First-principles data

Crystal; Space group; System; Method; Remark; Result
Ca2 Ir1 O4; No. 61; -; HSE; -; "ε∞ 6.71; real part of the refractive index 2.59; optical birefringence 0.736; below-gap reflectance 0.196; electronic polarizability 13.8 Å³ per formula unit"
Cu2 Ga1 O7 Sr2 Y1; No. 46; evaluated at temperature T = 300 K; r²SCAN; -; "median mean free path (MFP) of heat-conducting phonons 9.8 nm; v_median of heat-carrying phonons 2.5 km/s; median heat-carrier lifetime 4.5 ps"
Ba3 Co1 O9 Ru2; No. 63; -; r2SCAN+U; -; "nearest-neighbour bond length d(Ru–O) 1.90 angstrom; nearest-neighbour bond length d(Co–O) 2.06 angstrom; nearest-neighbour bond length d(Ba–O) 2.88 angstrom"
Mg2VO3(PO4); Cm; -; r²SCAN; signs depend on the cell's orientation; "second-order nonlinear coefficient d11 8.79 pm/V; second-order nonlinear coefficient d33 -3.34 pm/V; second-order nonlinear coefficient d31 -3.27 pm/V; second-order nonlinear coefficient d32 1.58 pm/V; second-order nonlinear coefficient d13 0.61 pm/V; second-order nonlinear coefficient d12 0.26 pm/V"
SrMnIrO6; P312; -; r2SCAN+U; -; formation energy per atom -1.81 eV atom⁻¹
InWO4; P21/c; -; r2SCAN+U and HSE06; -; "ε∞ 6.83; ε_ionic 31.3; real part of the refractive index 2.61; optical birefringence 0.439; below-gap reflectance 0.199; electronic polarizability 11.5 Å³ per formula unit"
Ba3 S5 Ti1; No. 140; -; r2SCAN+rVV10; -; "mean force-constant self-term for Ba 65 N/m; mean force-constant self-term for Ti 337 N/m; mean force-constant self-term for S 103 N/m"
Re1 S1 Te1; No. 216; -; r²SCAN; -; "elastic stiffness constant C11 134 GPa; elastic stiffness constant C12 53.2 GPa; elastic stiffness constant C44 54.7 GPa"
Ba1 Ge1 Se2; No. 26; evaluated at temperature T = 600 K; r2SCAN+rVV10; -; "lattice heat conductivity 1.0 W m⁻¹ K⁻¹; phonon thermal conductivity of the isotopically pure crystal 1.0 W m⁻¹ K⁻¹; κL at 100 nm grain size 0.87 W m⁻¹ K⁻¹; phononic thermal diffusivity 0.70 mm²/s; isochoric heat capacity per unit volume 1.43 MJ/(m³ K); Cv-weighted anharmonic phonon linewidth as % of frequency 5.3"
S3 Se1 Zn4; No. 215; -; r²SCAN; -; ε(0) 8.8
Nb1 Ni1 Te5; No. 63; -; r2SCAN + spin-orbit coupling; The undoped crystal's own electrons and holes change the coefficient by 10 μV/K or more up to 10²¹ per cm³ at 300 K, up to 10²¹ at 600 K and up to 10²¹ at 900 K, and the second set's often at heavier doping and lower temperature too. Those values, of which some even have their sign reversed, hang on the overlap, and on giving electrons and holes the same relaxation time. r2SCAN can close a real gap. HSE06 gives these bands no gap; "Seebeck coefficient Sc of the undoped material at 300 K -8 uV/K; Seebeck coefficient Sc of the undoped material at 600 K -17 uV/K; Seebeck coefficient Sc of the undoped material at 900 K -31 uV/K"
Al7 B1 N8; No. 8; -; r²SCAN; -; "pressure coefficient of the highest-frequency mode 3.8 cm-1/GPa; mode Grüneisen parameter of the highest-frequency phonon 1.03; minimum Grüneisen coefficient of vibrational modes with wavenumbers of at least 50 cm-1 -0.25; bulk modulus of elasticity 221 GPa"